Ba$_4$Cl$_2$PdPt (P2/m, #10) by r²SCAN+rVV10 → number of 5p electrons per barium atom in filled states 6.0, centroid of the occupied Ba 5p PDOS (E$_F$ = 0) -14.31 eV, number of 4d electrons per palladium atom in filled states 9.7, centroid of the occupied Pd 4d PDOS (E$_F$ = 0) -2.97 eV, number of 5d electrons per platinum atom in filled states 9.5, centroid of the occupied Pt 5d PDOS (E$_F$ = 0) -3.06 eV
Ag$_6$SrY$_5$ (Cmmm, #65) by DFT (r2SCAN) → number of 4d electrons per yttrium atom in filled states 2.2, centroid of the occupied Y 4d PDOS (E$_F$ = 0) -1.81 eV, number of 4d electrons per silver atom in filled states 9.8, centroid of the occupied Ag 4d PDOS (E$_F$ = 0) -5.17 eV
Fe$_2$Pd$_9$Sc (P4/mmm, #123) by DFT (r2SCAN) → number of 3d electrons per scandium atom in filled states 1.7, centroid of the occupied Sc 3d PDOS (E$_F$ = 0) -2.67 eV, number of 3d electrons per iron atom in filled states 6.3, centroid of the occupied Fe 3d PDOS (E$_F$ = 0) -4.09 eV, number of 4d electrons per palladium atom in filled states 9.3, centroid of the occupied Pd 4d PDOS (E$_F$ = 0) -2.88 eV
F$_2$Sr$_2$Te$_2$Zn (P$\bar{4}$m2, #115) by DFT (r2SCAN) → number of 3d electrons per zinc atom in filled states 10, occupied Zn 3d band center relative to the valence band maximum -6.80 eV, number of 5s electrons per tellurium atom in filled states 1.9, occupied Te 5s band center relative to the valence band maximum -10.47 eV, number of 5p electrons per tellurium atom in filled states 5.2, occupied Te 5p band center relative to the valence band maximum -1.74 eV
As$_3$BiLa$_6$Te$_2$ (C2/m, #12) by r²SCAN+rVV10 → number of 5d electrons per lanthanum atom in filled states 2.0, number of 4f electrons per lanthanum atom in filled states 0.2, centroid of the occupied La 4f PDOS (E$_F$ = 0) -2.10 eV, number of 6s electrons per bismuth atom in filled states 1.6, centroid of the occupied Bi 6s PDOS (E$_F$ = 0) -10.58 eV, number of 6p electrons per bismuth atom in filled states 3.7
Ba$_8$BiIn$_2$ (C2/m, #12) by DFT (r2SCAN) → number of 5p electrons per barium atom in filled states 6.0, centroid of the occupied Ba 5p PDOS (E$_F$ = 0) -14.68 eV, number of 5s electrons per indium atom in filled states 1.7, centroid of the occupied In 5s PDOS (E$_F$ = 0) -4.93 eV, number of 5p electrons per indium atom in filled states 3.6, centroid of the occupied In 5p PDOS (E$_F$ = 0) -0.85 eV
BaZrSe2S (P4/mmm) by r²SCAN+rVV10 → number of 5p electrons per barium atom in filled states 6.0, occupied Ba 5p band center relative to the valence band maximum -13.32 eV, number of 4d electrons per zirconium atom in filled states 2.8, number of 4p electrons per selenium atom in filled states 4.9, occupied Se 4p band center relative to the valence band maximum -2.34 eV, number of 3p electrons per sulfur atom in filled states 4.9
PbPr2Zn5 (Cmcm, orthorhombic) by DFT (r2SCAN) → number of 6p electrons per lead atom in filled states 3.4, centroid of the occupied Pb 6p PDOS (E$_F$ = 0) -2.09 eV
Ti4CoGa (P4/mcc) by DFT (r2SCAN) → number of 4p electrons per gallium atom in filled states 2.7, centroid of the occupied Ga 4p PDOS (E$_F$ = 0) -2.59 eV
Ca$_3$Ga$_2$ (P4/mbm, #127) by DFT (r2SCAN) → number of 4s electrons per gallium atom in filled states 1.6, centroid of the occupied Ga 4s PDOS (E$_F$ = 0) -5.78 eV, number of 4p electrons per gallium atom in filled states 3.1, centroid of the occupied Ga 4p PDOS (E$_F$ = 0) -1.32 eV
BaGaF5 (P21) by DFT (r2SCAN) → number of 5p electrons per barium atom in filled states 5.9, occupied Ba 5p band center relative to the valence band maximum -8.51 eV, number of 4s electrons per gallium atom in filled states 0.4, occupied Ga 4s band center relative to the valence band maximum -4.87 eV, number of 4p electrons per gallium atom in filled states 0.6, occupied Ga 4p band center relative to the valence band maximum -2.97 eV
Al$_3$Ge$_2$PtZr$_3$ (P$\bar{6}$2m, #189) by DFT (r2SCAN) → number of 4d electrons per zirconium atom in filled states 3.2, centroid of the occupied Zr 4d PDOS (E$_F$ = 0) -2.43 eV, number of 5d electrons per platinum atom in filled states 8.9, centroid of the occupied Pt 5d PDOS (E$_F$ = 0) -4.86 eV, number of 3p electrons per aluminum atom in filled states 2.2, centroid of the occupied Al 3p PDOS (E$_F$ = 0) -4.12 eV